DFT results

According to rVV10, FeSnPb2O6 [R3] (remark: doubtful) has an atomic volume of 15.4 Å³/atom.
According to PBEsol, cubic SnTi3 [Pm-3m] (-2.4% biaxial strain in the (110) plane) has an atomic volume of 16.9 Å³/atom.
According to PET-MAD-S 1.6 (machine-learned potential), CsCl-type InLa has an atomic volume of 30.5 Å³/atom.
At the r2SCAN level, monoclinic NiTa2As [P2_1/m] (+2% biaxial strain in the (100) plane) shows an atomic volume of 15.5 Å³/atom.
At the EAM (force field) level, trigonal NiMo4Ta [P3m1] shows an atomic volume of 16.5 Å³/atom.
At the PBEsol level, monoclinic ZnCd3Mg2S6 [P2/m] shows an atomic volume of 18.6 Å³/atom.
At the HSE06+D3 level, triclinic H3Se2 [P1] (at 2 GPa) shows an atomic volume of 15.3 Å³/atom.
According to r2SCAN, orthorhombic V3CP [Cmcm] (-0.5% biaxial strain in the (001) plane) has an atomic volume of 11.1 Å³/atom.
According to r2SCAN, orthorhombic In2B2As3Sb [Fmm2] (at 2 GPa) has an atomic volume of 21.1 Å³/atom.
According to PBEsol, CsCdCl2Br [P4/mmm] has an atomic volume of 29.8 Å³/atom.
At the PBEsol level, cubic BiTlCs2Cl6 [Fm-3m] shows an atomic volume of 36.1 Å³/atom.
At the EAM (force field) level, rhombohedral AuPd [R-3m] (-3% biaxial strain in the (11-20) plane) shows an atomic volume of 15.6 Å³/atom.
At the PBEsol level, trigonal Ga3B2SbN3As3 [P31m] (at 1.5 GPa) shows an atomic volume of 14.5 Å³/atom.
At the r²SCAN+rVV10 level, tetragonal Pd4OsSc5 [P4/mmm] shows an atomic volume of 17.4 Å³/atom.
According to r2SCAN, cubic FeCaSrBaO6 [F-43m] has an atomic volume of 13.5 Å³/atom.
According to PET-OMAD-S (machine-learned potential), orthorhombic Ba3Ge2Si2 [Immm] has an atomic volume of 28.4 Å³/atom.